Computed values

We ran rev-vdW-DF2//r²SCAN+rVV10 on the reaction O-H* + Ru(tmm)(CO)3 → O-Ru(CO)3(tmm·H)* (Ru(tmm)(CO)3 = tricarbonyl(trimethylenemethane)ruthenium) at a full inhibitor layer of butyl(dimethylamino)dimethylsilane (bound by SiMe2(nBu)(NMe2) + H* → SiC6H15* + C2H7N; 2.1 per nm²), less one molecule per cell, on amorphous SiO$_2$ surface with an OH density of 4.1 nm⁻² (in-plane cell area 1.45 nm²) (remark: not checked against measurements; from a constrained structure, not a true saddle; one patch of a glass that a learned potential made; the slab has a lower form) and found that its energy of the transition state with respect to the separated reactants is 0.71 eV, its reaction barrier from the adsorbed state is 1.28 eV and its increase in TS energy caused by the inhibitor, relative to the uninhibited surface, each at its best site is 0.47 eV.